compound; space group; system; method; remark; electron band mass [m0]
KTl2Br3; Immm; -; LDA; doubtful; 0.66
CaB2C2; #140; -; PBEsol; doubtful: two programs disagree under PBEsol; 0.55
Al3InGa6P10; #1; -; r²SCAN; doubtful; 0.38
Ga2BN2As; #44; -; PBEsol; -; 0.17
InMnF3; #12; -; r²SCAN; not the ground state; 0.60
bismuth selenoiodide; #11; 2D form, 2-layer-thick film; HSE06+D3; -; 0.22
Sb2SeS3; Cm; -; rVV10; -; 0.31
InSbTe3; #62; 2D form, 1L; r2SCAN+D3(BJ); -; 0.69
AgBiSF2; #63; -; r2SCAN+SOC; -; 0.82
BaSrLa2N2Se2; #7; -; r²SCAN; -; 0.51
La4Ti2N4TeS3; #38; -; r²SCAN; doubtful; 0.33
CsCaSbBr6; #149; -; optB88-vdW; -; 1.19